DFT results

DFT-LDA run on HfSiO4 [I41/amd], (100) in-plane biaxial strain of +1% finished: ΔE vs. the undeformed cell = 3.620 meV atom⁻¹, mean in-plane normal stress in the tension-positive convention = 5.640 GPa
GGA-PBEsol run on B5N4P [I-4], +1.6% uniaxial strain along [001] finished: ΔE vs. the undeformed cell = 3.014 meV atom⁻¹, uniaxial stress (tension positive) = 9.011 GPa
rigid-ion Morse (force field) run on Mg3ZnO4 [P3m1], (0001) in-plane biaxial strain of -0.75% finished: ΔE vs. the undeformed cell = 0.849 meV atom⁻¹, mean in-plane normal stress in the tension-positive convention = -1.532 GPa
PET-MAD-S 1.6 (machine-learned potential) run on SnGe5N8 [F-43m], (001) in-plane biaxial strain of -0.8% finished: ΔE vs. the undeformed cell = 1.448 meV atom⁻¹, mean in-plane normal stress in the tension-positive convention = -2.782 GPa
HSE run on Heusler MnFe2Si, uniaxial strain ε = -0.75% along [001] (remark: doubtful) finished: ΔE vs. the undeformed cell = -100.6 meV atom⁻¹, uniaxial stress (tension positive) = 9.425 GPa
SevenNet-l3i5 (machine-learned potential) run on Rb2OsO2F4 [C2/m], shear strain of +1.5% between the [010] and [100] directions finished: ΔE vs. the undeformed cell = 0.134 meV atom⁻¹, shear stress σs = 0.163 GPa
rVV10 run on Pb3Zn2Se5 [R3m], -1% biaxial strain in the (0001) plane finished: ΔE vs. the undeformed cell = 1.269 meV atom⁻¹, mean in-plane normal stress in the tension-positive convention = -0.721 GPa
r2SCAN+D4 run on 2H-SiC, shear strain of +1.5% between the [1-100] and [11-20] directions finished: ΔE vs. the undeformed cell = 1.548 meV atom⁻¹, shear stress σs = 3.220 GPa